Relaxed structures from a DFT study of Sn substituting for W at the (211) twin boundary in C11b WSi2

They can include metastable forms and reference structures, such as a clean host or a free molecule. Learned potentials proposed many of the starting structures, and made any amorphous part.

A slab (Si108SnW53), relaxed in r2SCAN with the first 27 atoms held:
162
Lattice="9.3358 3.9674 0 -2.8725 7.9348 0 0 0 38.05" pbc="T T F"
Si 0.029 4.459 16.328
Si 7.211 4.459 16.328
Si 2.183 8.426 16.328
W 5.057 3.091 16.752
W 0.03 7.058 16.752
W 7.212 7.058 16.752
Si 2.868 1.698 17.099
Si 5.023 5.665 17.099
Si 7.177 9.633 17.099
W 0.805 2.892 18.322
Si 3.208 4.113 18.301
Si 0.98 5.388 18.327
Si 8.161 5.387 18.327
W 2.959 6.859 18.322
Si -1.819 8.081 18.301
Si 5.363 8.081 18.301
Si 3.134 9.355 18.327
W 5.113 10.826 18.322
Si 2.838 1.694 19.545
Si 4.993 5.662 19.545
Si 7.147 9.629 19.545
W 5.024 3.082 19.888
W -0.003 7.05 19.888
W 7.179 7.05 19.888
Si 0.002 4.45 20.311
Si 7.183 4.449 20.311
Si 2.156 8.417 20.311
Sn 2.247 8.715 6.209
Si 1.409 6.094 6.371
Si 8.434 6.363 6.429
Si 4.514 10.509 6.579
W -0.675 4.835 7.039
W 6.482 4.842 7.068
Si 4.315 3.56 7.323
Si -0.628 7.441 7.438
Si 6.468 7.436 7.393
Si 4.338 5.996 7.835
Si 6.588 9.972 7.766
Si 2.15 2.038 7.965
W 0.052 0.652 8.346
W 2.166 4.636 8.376
W 4.323 8.581 8.378
Si 0.014 3.206 8.73
Si 2.146 7.192 8.694
Si 7.152 3.219 8.874
Si 2.13 9.719 9.199
Si 0.013 5.77 9.285
Si 7.209 5.774 9.26
W 5.037 4.343 9.759
W 0.008 8.332 9.799
W 7.188 8.325 9.763
Si 2.888 2.957 10.232
Si -2.148 6.92 10.189
Si 5.036 6.917 10.2
Si 0.723 1.541 10.649
Si 2.87 5.515 10.644
Si 5.042 9.459 10.667
W 0.725 4.107 11.16
W 7.916 4.104 11.162
W 2.896 8.071 11.164
Si 5.757 2.697 11.61
Si 0.746 6.672 11.626
Si 7.918 6.673 11.626
Si 5.757 5.248 12.087
Si -1.422 5.25 12.091
Si 0.744 9.222 12.093
W 3.607 3.854 12.566
W -1.417 7.818 12.556
W 5.77 7.812 12.566
Si 3.615 6.421 13.047
Si 5.773 10.384 13.05
Si 1.461 2.452 13.05
Si 1.446 4.995 13.475
Si 8.632 4.995 13.48
Si 3.601 8.959 13.469
W -0.7 3.58 13.982
W 6.483 3.58 13.978
W 1.454 7.548 13.986
Si 4.334 2.187 14.459
Si -0.695 6.154 14.456
Si 6.487 6.152 14.458
Si 4.302 4.723 14.891
Si -0.725 8.689 14.888
Si 6.455 8.689 14.89
W 2.16 3.326 15.371
W 4.315 7.294 15.37
W 6.468 11.26 15.371
Si 0.051 1.917 15.874
Si 2.204 5.884 15.872
Si 4.359 9.851 15.872
Si 0.023 1.909 20.77
Si 2.177 5.877 20.77
Si 4.331 9.844 20.77
W 2.13 3.316 21.281
W 4.284 7.284 21.281
W 6.439 11.251 21.281
Si 4.271 4.712 21.751
Si -0.756 8.679 21.751
Si 6.425 8.68 21.751
Si 4.302 2.175 22.184
Si -0.725 6.143 22.184
Si 6.457 6.143 22.185
W -0.732 3.571 22.657
W 6.449 3.571 22.657
W 1.422 7.538 22.658
Si 1.415 4.988 23.167
Si 8.597 4.988 23.167
Si 3.57 8.956 23.167
Si 1.431 2.443 23.589
Si 3.586 6.41 23.589
Si 5.74 10.378 23.589
W 3.58 3.841 24.088
W -1.447 7.808 24.088
W 5.735 7.808 24.088
Si -1.451 5.239 24.561
Si 5.73 5.239 24.561
Si 0.703 9.206 24.561
Si 5.731 2.698 25.028
Si 0.704 6.666 25.028
Si 7.886 6.666 25.028
W 0.701 4.099 25.479
W 7.883 4.099 25.479
W 2.856 8.067 25.479
Si 0.706 1.535 25.962
Si 2.86 5.502 25.962
Si 5.015 9.47 25.962
Si 2.862 2.952 26.434
Si -2.165 6.919 26.434
Si 5.017 6.919 26.434
W 5.015 4.355 26.9
W -0.012 8.322 26.9
W 7.17 8.322 26.9
Si -0.021 5.753 27.41
Si 7.161 5.753 27.41
Si 2.134 9.72 27.41
Si -0.021 3.21 27.858
Si 7.16 3.21 27.858
Si 2.133 7.178 27.858
W -0.02 0.646 28.268
W 2.135 4.614 28.268
W 4.289 8.581 28.268
Si 2.126 2.058 28.782
Si 4.28 6.025 28.782
Si 6.434 9.992 28.782
Si 4.304 3.452 29.322
Si -0.723 7.419 29.322
Si 6.459 7.419 29.322
W -0.747 4.877 29.694
W 6.434 4.877 29.694
W 1.407 8.845 29.694
Si -0.728 2.254 30.209
Si 1.426 6.222 30.209
Si 3.581 10.189 30.209
Si 1.368 3.743 30.64
Si 8.549 3.743 30.64
Si 3.522 7.71 30.64
W 1.395 1.1 30.996
W 3.55 5.068 30.996
W 5.704 9.035 30.996
Si 3.357 2.613 31.559
Si -1.67 6.581 31.559
Si 5.511 6.58 31.559
